DFT results

| formula | system | functional | remark | result |
|---|---|---|---|---|
| Al(111) (clean surface) | ordered monolayer of the phosphonic acid C10H6F17O3P (R-PO(OH)2 → RPO3* + H2, R = 1H,1H,2H,2H-perfluorodecyl), 2.42 molecules/nm², 1 per cell | optB88-vdW on rev-vdW-DF2 geometries | this kind of calculation missed its lab check; such changes were mostly too negative; noisy by about 0.05 eV; a thicker slab binds a little more weakly | work function difference (coated minus uncoated) 0.53 eV |
| 0.25 ML O(fcc)/Ir(111)-(2×2) | Si atom (bonded to 3 H and Cl) of intact adsorbed SiH3Cl, adsorption density 0.98 nm⁻² | RPBE ΔSCF on r2SCAN+rVV10 geometries | not checked against measurements; at best metastable, as a reacted form is lower | ΔBE(Si 2p3/2) vs. Si bonded to 3 H and Cl in SiH3Cl(g) (adsorbate-free surface work function added) -1.37 eV |
| bare Co(0001) | ordered monolayer of the phosphonic acid C12H11O3P (R-PO(OH)2 → RPO3H* + ½ H2, R = biphenyl-4-yl), 4.76 molecules per nm², 2 per cell | r2SCAN+rVV10 on rev-vdW-DF2 geometries | not checked against measurements; uncertain by about 0.2 μB | change in spin moment of the ferromagnetic slab upon adsorption 0.1 μB per molecule |
| hydroxylated hexagonal La2O3(0001), with 10.0 OH per nm² | N atom (in C4H13N2OTi; bonded to 2 C and Ti; one of 2 alike) of the adsorbed product of the step O-Ti(NMe2)3* + H2O → O-Ti(NMe2)2(OH)* + HNMe2 (earlier: Ti(NMe2)4 binds at O-H and loses NMe2 as HNMe2), coverage 0.83 per nm² | r2SCAN ΔSCF on r2SCAN+rVV10 geometries | not checked against measurements; one of several forms of this termination; the surface is metastable, as it has a lower form; the product may have lower forms; a little less sure, as it converged slowly | N 1s binding energy shift relative to N bonded to 2 C and Ti in gas-phase TDMAT -1.56 eV; final-state (screening) part of the N 1s shift (relative to N bonded to 2 C and Ti in gaseous Ti(NMe2)4) -0.76 eV |
| hydroxylated (-111) surface of monoclinic HfO2 with 2.3 terminal OH/nm² and 2.3 bridging OH/nm² | band of the C-H stretch of CH2 bonded to Al and C (the lower in wavenumber of 2 such; one mode per cell) at the reacting site after the step O-H* + AlEt3 → O-AlEt2* + C2H6, slab model with a cell area of 1.3 nm² | r2SCAN+rVV10 | such values missed their lab check in r2SCAN+rVV10; the product may have lower forms | harmonic normal-mode frequency 2896 cm⁻¹; anharmonicity-corrected wavenumber (Morse model) 2758 cm⁻¹; harmonic vibrational frequency upon H-to-D isotopic substitution 2114 cm⁻¹ |
| amorphous Ga-Zn oxide (Ga:Zn = 1:2) | Zn atom (bonded to 4 O; 2.31 Å from the defect) at an O vacancy (charge 0; the missing O was bonded to 1 Ga and 3 Zn; nearest metals Zn at 1.6 Å, Zn at 1.7 Å, Ga at 1.8 Å, Zn at 2.3 Å and Zn at 3.5 Å) | HSE06 on r2SCAN geometries | such values missed their lab check; a learned potential made the glass | ⁶⁷Zn quadrupolar coupling constant C_Q 29.2 MHz |
| Si dangling bond back-bonded to two Si and one O near the HfSiO4/Si(001) interface | 0.7 Å into the Si from interface 1, the upper (001) face of Si against HfSiO4, total charge 0, reaction: Si-H + H′2 → Si-H′ + HH′ | RPBE | one path at one site in one model; the same calculation in HSE06 missed its lab check | relative energy of the initial configuration (zero: neutral passivated defect alone + gaseous H2) 0.52 eV; transition-state energy E_TS referenced to the isolated neutral passivated dangling bond and H2(g) 2.54 eV |
| missing O atom near the interface of amorphous La2O3 with amorphous SiO2 | 2-coordinated site (all Si) in amorphous SiO2, 3.3 Å away from interface 1 | TASK | one site in one model; a metastable level in HSE06; not converged with the cell's size; the same calculation in HSE06 missed its lab check | (-1/-2) charge transition level above the VBM of amorphous La2O3 3.12 eV |
| interstitially incorporated Ni in amorphous In2O3 | mean of per-cell minimum-energy sites | PBEsol on r2SCAN geometries | not checked against measurements; a learned potential made the glass; charge or spin leaves the guest in some cells; an electronic state is unsure; this method may prefer other sites; a charge between them is left out, as it didn't stay on the guest; inside a band | E(+2/−1) - E_VBM 1.04 eV |
| Al2O3-covered, arsenic-terminated In0.5Ga0.5As(001) | As atom (bonded to 1 As at 2.49 Å, 1 Ga at 2.53 Å and 2 In at 2.67 Å; 2.4 Å from the defect's centre; 6.9 Å into the In0.5Ga0.5As from the interface) at a Ga vacancy (charge +1; 8.4 Å into the In0.5Ga0.5As from the interface) in a stack | PBEsol ΔSCF on HSE06 geometries | atoms' shifts narrowly missed their lab check; one small model of the interface; the alloy is an ordered stand-in; atoms move off their sites | defect-induced shift in the As 3d binding energy of the same atom 0.45 eV; As 3d binding-energy shift excluding final-state screening, vs. the same atom with no defect 0.53 eV; final-state contribution to the As 3d core-level shift relative to the same atom without the defect -0.08 eV |
| β-silicon nitride | pair made of an Al-for-Si substitution and an Al-for-Si substitution (AlSi–AlSi), most favourable atomic arrangement for each defect charge | DFT (r2SCAN) | the supercell may bias an open shell's anisotropy; not checked against measurements | rate of change of the formation energy with equibiaxial tensile strain in (001), charge -1, Fermi level at the top of the valence band -254 meV/%; minimum ∂E_form/∂ε over orientations, uniaxial tension along [100] with lateral relaxation, charge state -1, Fermi level at E_v -99 meV/%; strain coefficient of the formation energy (tension positive) for uniaxial loading along [100] with free lateral relaxation, most positive over orientations, charge -1, Fermi level at E_V -60 meV/% |
| Nb2O5 in non-crystalline form | reaction Nb-O + CH3OH → Nb-OCH3 + H-O of one molecule with one Nb-O bond, single reaction site picked for a low TS: breaking bond 3.39 Å, first shell of attacked Nb 5 O, first shell of leaving O 2 Nb, angles to the bond at leaving atom 113° and 134° | PBE0-D3(BJ) on r2SCAN+rVV10 geometries | the same calculation in r2SCAN+rVV10 missed its lab check on reaction energies; a learned potential made the glass; other bonds change too; the search is unsure in glasses with a metal; the attacked bond doesn't fully break; counted from a lower form of the glass | ΔE_r with respect to the isolated gas molecule and the empty glass host (exothermic if < 0) -0.44 eV |
| amorphous In-Ga-Zn oxide (In:Ga:Zn = 2:1:1) | O atom (bonded to 1 In, 1 Ga and 2 Zn at 1.83 to 2.26 Å), defect-free, quenched sample 8 | HSE06 on r2SCAN geometries | such values missed their lab check; a learned potential made the glass | ¹⁷O quadrupole coupling C_Q (eQV_zz/h) 3.56 MHz |
| Mg_3 supported on single-layer h-BN | most stable structure located, not reacted with the substrate | r2SCAN+rVV10 | this method missed its lab check | E_b/n relative to isolated adatoms (positive = attractive) 0.21 eV; energy required to detach a single atom from the cluster onto the bare surface as an isolated adatom 0.49 eV; energy per atom above the bulk-metal reference 1.47 eV; average binding energy per atom of the supported cluster, free-atom reference (positive = bound) 0.35 eV |
| interstitial H near the SiO2/GaN interfaces on both polar faces | N-face (000-1) GaN against SiO2, interface 2, 4.8 Å into the GaN, neighbours 1 N (charge +1) or 3 Ga (charge -1) | hybrid DFT (HSE06) | one site in one model; a metastable level; this method missed its lab check | trap energy E_T − E_V for the 0/-1 transition, with respect to the GaN valence band 1.98 eV; E_C − E_t (0/-1, GaN) 1.23 eV; (0/-1) charge transition level above the VBM of amorphous SiO2 3.05 eV; energy from the 0/-1 transition level up to the amorphous SiO2 CBM 4.42 eV |
| quartz-type germanium dioxide | Li-for-Ge substitution (LiGe), Δμ_i = 0 for all elements, relative to the elemental phases | rev-vdW-DF2 with HSE06 band edges | not checked against measurements | formation energy for E_F in the middle of the band gap 5.43 eV; stable charge state q at midgap E_F -1 e |